| Crystal | Space group | Method | Remark | E_form [eV per atom] |
|---|---|---|---|---|
| Ag3Ba2GeIn3Li | P-4m2, #115 | DFT (PBEsol) | - | -0.29 |
| Rb2TeBr4I2 | I4/m | HSE06 hybrid DFT | - | -1.08 |
| Sc3Ir2Zn | P4/mmm | r2SCAN meta-GGA | - | -0.92 |
| AuO2Rb5Te | P4/mmm, #123 | r2SCAN+rVV10 | doubtful: it includes the strain energy of another functional's geometry | -1.20 |